DFT results

r2SCAN+rVV10 predicts that SnSrBaSeS3 (space group Ama2) has a ΔE_f of -1.6 eV per atom. r2SCAN meta-GGA predicts that Nb2RbCsO6 (space group R3m) has a ΔE_f of -2.6 eV per atom. r2SCAN meta-GGA gives Fe2IrGe (space group F-43m) a ΔE_f of -0.1 eV per atom. r2SCAN meta-GGA predicts that Sn2ThO6 (space group P-31m) has a ΔE_f of -2.6 eV per atom. optB86b-vdW gives Pt2Ga3 (space group P-3m1) a ΔE_f of -0.6 eV per atom. GGA-PBE gives L21 InCu2Ce a ΔE_f of -0.2 eV per atom. HSE06 hybrid DFT gives PbTiO3 (space group R3m) a ΔE_f of -2.4 eV per atom. Experiment gives PbTiO3 (tetragonal, P4mm) a formation enthalpy of -1145.2 kJ/mol (298 K). r2SCAN meta-GGA gives Pt5Pd3P (space group Cmcm) (nonmagnetic calculation) a ΔE_f of -0.2 eV per atom. r2SCAN+rVV10 predicts that TiP2Se2S4 (space group Fdd2) has a ΔE_f of -0.6 eV per atom. r2SCAN+rVV10 predicts that PdSrK3 (space group P-3m1) has a ΔE_f of -0.2 eV per atom. r2SCAN meta-GGA predicts that Zr6RuSb2 (space group I4/mmm) has a ΔE_f of -0.5 eV per atom. GGA-PBEsol gives ZrMgN2 (space group R-3m) a ΔE_f of -1.5 eV per atom. r2SCAN+rVV10 gives Zn5Au4K3 (space group P-3m1) a ΔE_f of -0.2 eV per atom. r2SCAN meta-GGA predicts that Cu3K3S4 (space group P-6m2) has a ΔE_f of -0.7 eV per atom. r2SCAN meta-GGA predicts that MgTiO5PF (space group Pna2_1) (nonmagnetic calculation) has a ΔE_f of -3.0 eV per atom. r2SCAN meta-GGA predicts that Rh2BaC (space group P4/mmm) has a ΔE_f of -0.2 eV per atom.